Computed values

Calculations on the gas-phase dissociative ionization e⁻ + ZrF(NMe2) → ZrF + NMe2⁺ (rearranged) + 2 e⁻ with B2GP-PLYP-D3(BJ)//ωB97X-D3(BJ) (remark: not checked against measurements; a ground state's spin is unsure; spin-contaminated) yield a thermochemical threshold energy at 0 K of 9.64 eV. Calculations on Mg-site Hg (Hg_Mg) in MgO in #225 (M_tot = 0 μ_B at q = 0, M_tot = 1 μ_B at q = -1) with DD-r²SCAN (remark: such values missed their lab check) yield a relaxation energy (charge 0, from the geometry of charge -1) of 1.38 eV, a Huang Rhys factor (charge 0, from the geometry of charge -1) of 18, an effective phonon energy (charge 0, along the 0/-1 configuration coordinate) of 72 meV, a relaxation energy (charge -1, from the geometry of charge 0) of 1.31 eV, a Huang Rhys factor (charge -1, from the geometry of charge 0) of 17 and an effective phonon energy (charge -1, along the 0/-1 configuration coordinate) of 70 meV. Calculations on NH3-mediated hydrolytic cleavage of the Si–Si bond of the silicon model cluster Si(SiH3)2F-SiH3 in water (extra explicit waters: 3, etchant: 1 M, mechanism: associative) with LC-ωPBE-D3(BJ)/SMD//B3LYP-D4 (remark: this method missed its lab check; the change with temperature is unreliable) yield a log10 of the Eyring rate per bond in s⁻¹ (80 °C, 1 mol/L of etchant) of 2.6. Calculations on Ta-site Ag (Ag_Ta) in LiNbO3-type LiTaO3 with HSE06 yield a distance from the Ag atom to its nearest neighbour, O (charge -4) of 2.20 Å and a displacement of the Ag atom from the lattice site (charge -4) of 0.21 Å. Calculations on a Ti–Ge defect pair (Ti_Zr–Ge_Zr) in monoclinic ZrO2 in #14 (charge -2, atom: Ti with 7 O at 1.85 to 2.37 Å, part of the defect) with r2SCAN yield a Bader charge of Ti (ground state) of 2.29 e. With PBEsol with a finer k-mesh on r²SCAN+rVV10 geometries, we obtain for a ferroelectric Pca2_1 Hf0.5Zr0.5O2(001) film sandwiched between Ta-terminated TaN(111) electrodes under short-circuit conditions (8 cation planes across the film, ordered alloy, misfit taken up by straining the rock-salt TaN, abrupt single-domain approximation, P measured from cubic fluorite, 1/2 O inserted per terminal cation at the top interface, downward polarization) (remark: the same calculation in HSE06 missed its lab check; an electrode reconstructed) an electron barrier (interface that the polarization points away from) of 0.55 eV, an electron barrier (interface that the polarization points toward) of 1.54 eV, a hole barrier (interface that the polarization points away from) of 3.51 eV and a hole barrier (interface that the polarization points toward) of 2.52 eV. With r2SCAN, we obtain for interstitial Fe in NbN in P-6m2 a Bader charge of Fe of -0.16 e, a magnetic moment of Fe of 0.67 μB, a relaxation volume of 14.2 Å³, a shortest Fe-N distance of 1.80 Å and a shortest Fe-Nb distance of 2.31 Å. With RPBE ΔSCF on r²SCAN+rVV10 geometries, we obtain for a C atom (in C9H15Pt; bonded to 3 H and Pt; 4.4 Å above the adsorbate-free surface's top heavy atom; one of 2 alike) of the adsorbed product of the step Pt(MeCp)Me3 → C9H15Pt* + H* (Pt(MeCp)Me3 dissociates at a C-H bond of the ring's methyl) on (2×2)-O_fcc/Pt(111) at θ_O = 0.25 (surface concentration Γ = 0.94 nm⁻²) (remark: its lab check passed, but had no case like this; the program warned about the relaxation's electronic state; the product may have lower forms; a charge-transfer final state, so the main line may lie higher) a core-level C 1s binding energy (from the Fermi level, calibrated to one measured line) of 283.72 eV. Calculations on diffusion of P along the fcc Ir Σ5 (310)[001] symmetric tilt GB with r2SCAN (remark: this method missed its lab check) yield an energy of the substitutional P above the most stable state of P there of 0.72 eV and an energy of the P interstitial or interstitialcy above the most stable state of P there of 0.00 eV. With optB88-vdW on rev-vdW-DF2 geometries, we obtain for an ordered monolayer of the alcohol C10H5F17O (R-OH → RO* + ½ H2, R = 1H,1H,2H,2H-perfluorodecyl) on bare Cu(111) (remark: this kind of calculation missed its lab check) a packing density with the lowest energy per molecule (out of 2.6, 3.04 and 3.64) of 3.04 molecules/nm². With HSE06 on r²SCAN geometries, we obtain for an O atom (bonded to 4 Zn at 1.95 to 2.07 Å) in amorphous Ga-Zn oxide (Ga:Zn = 1:5) (defect-free, quenched sample 6) (remark: such values missed their lab check; a learned potential made the glass) a quadrupole coupling C_Q of ¹⁷O of -1.66 MHz. With rev-vdW-DF2, we obtain for CC(O)CHCO(a) → OCCHCO(a) + C(a) on the rhodium (100) surface a C-C distance in the transition state (breaking bond) of 2.14 Å, a magnitude of the transition state's imaginary frequency (rigid slab) of 311 cm-1, a net Bader charge on the adsorbate in the transition state of -1.02 e and a zero-point correction to the forward barrier of -0.07 eV. Calculations on the band of the symmetric Si-Cl stretch of Cl bonded to Si (mixed with the Ge-Si stretch of Si bonded to three Cl and Ge; one mode per cell) at the reacting site after the step SiHCl3(g) → SiCl3* + H* (at the two atoms of one dimer (bare Ge and bare Ge)) on bare silicon (001) surface with a 2×1 reconstruction (2.4 nm² per periodic cell) with r²SCAN+rVV10 (remark: not checked against measurements; the product may have lower forms) yield an infrared intensity (per cell, field normal to the surface) of 31 km/mol. Calculations on a Zn atom (bonded to 4 O; 3.51 Å from the defect) at interstitial H (charge -1; as a hydroxyl; nearest metals Zn at 2.3 Å, Zn at 2.6 Å, In at 2.7 Å, In at 2.7 Å and In at 3.0 Å) in amorphous In-Zn-O with In:Zn = 5:1 with LAK on r²SCAN geometries (remark: such values missed their lab check; a learned potential made the glass; it may ionize in a larger cell; metals trap two of the electrons, and in HSE06 such forms are almost never as stable as charge +1; includes a lasting rearrangement of the glass) yield a quadrupole coupling C_Q of ⁶⁷Zn of -23.3 MHz. Calculations on Ru solute at the bcc Mo Σ3 (110) twist boundary (taking the place of molybdenum atoms, 4.75 solute atoms per square nanometre) with LAK + Landauer transport (remark: the same calculation in r2SCAN missed its lab check on pure metals' clean boundaries; may not be converged) yield a specific resistance added to the clean boundary's of 0.012 fΩ m², a specific resistance of 0.804 fΩ m², a mean electron reflection probability of 47.2 % and a Landauer conductance per area of 0.5873 ×10¹⁵ S/m². With ωB97X-D3(BJ), we obtain for gaseous ZrCl3(NiPr2)⁻ (doublet, anion of: trichloro(diisopropylamido)zirconium) a Hirshfeld charge on the Zr atom of 0.36 e, a least positive Hirshfeld charge on one Cl atom of -0.36 e, a most positive Hirshfeld charge on one Cl atom of -0.35 e, a Hirshfeld charge on the diisopropylamido ligand of -0.30 e, a Hirshfeld spin population on the Zr atom of 0.80 and a Hirshfeld spin population on each Cl atom of 0.04.